With DFT (r2SCAN), we obtain for the cubic Ru2YZn20(100) surface [Fd-3m, #227] (outermost layer YZn4, subsurface 2 Zn) a work function of 3.53 eV.